Computed values

tetragonal RaB2S4 (I4) (temperature: 300) was studied in Boltzmann equation in PBEsol, where its average lattice thermal conductivity at room temperature from the Boltzmann transport equation (PBEsol) equals 7.13 W/m-K.